Computed values

the transition state of the gas-phase ligand exchange Ru(acac)2(CO)2 + Al(CH3)2Cl → Ru(acac)Cl(CO)2 + Al(acac)(CH3)2, singlet path, step 1 of 2; acac: acetylacetonate by ωB97X-V -> Al-O distance (bond that the reaction forms) 1.86 Å, Al-O Mayer bond order (bond that the reaction forms) 0.62